DFT results

With HSE06 on r²SCAN+rVV10 geometries, we obtain for wurtzite GaN containing 50 at.% yttrium relative to total cations (stress-free, one quasi-random Ga24Y24N48 cell, uniform polarization reversal through the layered hexagonal structure) (remark: not checked against measurements) an activation barrier for ferroelectric switching of 146.6 meV per formula unit.

Calculations on wurtzite GaN containing 8.33 at.% lutetium relative to total cations ((0001) film at +1% biaxial strain, one quasi-random Ga44Lu4N48 cell, uniform polarization reversal through the layered hexagonal structure) with DFT-r2SCAN (remark: not checked against measurements) yield an activation barrier for ferroelectric switching of 462.6 meV per formula unit, an energy difference between the reversed and initial states at fixed dopant positions of 0.1 meV per formula unit and a half of the polarisation reversal 2P_s along the c-axis of 124.2 μC/cm2.

With DFT-PBEsol, we obtain for wurtzite AlN containing 33.3 at.% lutetium relative to total cations ((0001) film at +2% biaxial strain, one quasi-random Al32Lu16N48 cell, lowest unconstrained path found for polarization reversal in 48 formula units) (remark: not checked against measurements) an activation barrier for ferroelectric switching of 46.5 meV per formula unit.

With DFT-r2SCAN, we obtain for Ti-substituted Pca2₁ HfO2, 18.8% of cation sites (stress-free, one quasi-random Hf26Ti6O64 cell, uniform polarization reversal with the polar and spacer layers swapping roles) (remark: not checked against measurements) an activation barrier for ferroelectric switching of 13.0 meV per formula unit, an energy difference between the reversed and initial states at fixed dopant positions of -11.6 meV per formula unit and a half of the polarisation reversal 2P_s along the c-axis of 43.5 μC/cm2.

Calculations on wurtzite AlN with 8.33% Ca and 8.33% Si on the cation sublattice ((0001) film at -3% biaxial strain, one quasi-random Al40Ca4Si4N48 cell, lowest unconstrained path found for polarization reversal in 48 formula units) with DFT-r2SCAN (remark: not checked against measurements) yield an activation barrier for ferroelectric switching of 84.0 meV per formula unit.

Calculations on wurtzite AlN containing 27.1 at.% scandium relative to total cations ((0001) film at +1% biaxial strain, one quasi-random Al35Sc13N48 cell, lowest unconstrained path found for polarization reversal in 48 formula units) with DFT (LDA) (remark: not checked against measurements) yield an activation barrier for ferroelectric switching of 63.4 meV per formula unit.

With r²SCAN+rVV10, we obtain for Ti-substituted Pca2₁ ZrO2, 18.8% of cation sites (stress-free, one quasi-random Zr26Ti6O64 cell, uniform polarization reversal with oxygen crossing the cation planes, through Pbcm) (remark: not checked against measurements) an activation barrier for ferroelectric switching of 91.1 meV per formula unit, an energy difference between the reversed and initial states at fixed dopant positions of -1.2 meV per formula unit and a half of the polarisation reversal 2P_s along the c-axis of 73.0 μC/cm2.

With DFT (LDA), we obtain for wurtzite ZnO containing 66.7 at.% magnesium relative to total cations ((0001) film at -2% biaxial strain, one quasi-random Mg32Zn16O48 cell, lowest unconstrained path found for polarization reversal in 48 formula units) (remark: not checked against measurements) an activation barrier for ferroelectric switching of 67.9 meV per formula unit.